ordered Cd0.75Hg0.25Se in Pm-3m, no. 221
functional: DFT (PBEsol)
density of electronic states g(E) within roughly 0.4 eV on either side of the Fermi level: 0.263 states/eV per atom
largest normal-mode wavenumber at the simulation cell's Brillouin-zone center: 161.7 1/cm

CaZnO2 in Cmcm
functional: HSE06 hybrid DFT
calculated minimum direct band gap: 3.841 eV

LiHfIrGe in F-43m
functional: PET-MAD-S 1.6 (machine-learned potential)
E_form: -0.69 eV atom⁻¹

In2GaAl2P3Sb2 in Cm, no. 8
functional: HSE06 hybrid DFT
largest normal-mode wavenumber at the simulation cell's Brillouin-zone center: 419.6 1/cm
formation energy referenced to the Imm2 phases of Ga3Al2P3Sb2 and In3Al2P3Sb2: -2.364 meV atom⁻¹

Ni2Ag2SnSb in P4mm, no. 99
functional: HSE06 hybrid DFT
volume per atom: 17.0 Å^3/atom

K2MgZnAu2Se4 in C222, no. 21
functional: DFT (PBEsol)
bulk elastic modulus: 23 GPa

Rb2SrSnS4 in I-42m, no. 121
functional: SevenNet-0+D3(BJ) (machine-learned potential)
elastic stiffness c11: 42.08 GPa
elastic stiffness c12: 6.31 GPa
elastic stiffness c13: 11.47 GPa
elastic stiffness c33: 61.26 GPa
elastic stiffness c44: -1.65 GPa

K3NaN4Br2 in Cm, no. 8
functional: DFT (PBEsol)
density of electronic states g(E) within roughly 0.2 eV on either side of the Fermi level: 0.558 states/eV per atom
Hill shear modulus: 8.78 GPa
E_Hill: 22.58 GPa
Poisson's ratio (Voigt–Reuss–Hill average): 0.285
speed of sound (longitudinal, polycrystalline): 3.389 km/s
shear sound speed (polycrystalline): 1.857 km/s